Crystal; Space group; Theory; Largest clamped electro-optic coefficient [pm/V]; Clamped (n³r)_max [pm/V]; Highest ratio of constant-strain n³r to relative permittivity along the field [pm/V]
Cu₂CdSiTe₄; Pmn2₁; at 0 K, r2SCAN+rVV10; 5.05; 164.2; 13.86